First-principles data

Within PET-OMat-S (machine-learned potential), a (100) slab of N4Sc4Ti [#87] (slab thickness = 10.4 Å) is found to have a surface formation energy of 1.70 J/m2.

Within DFT (r2SCAN), a (001) slab of Mo4V [#12] (slab thickness = 8.0 Å) is found to have a surface formation energy of 3.39 J/m2.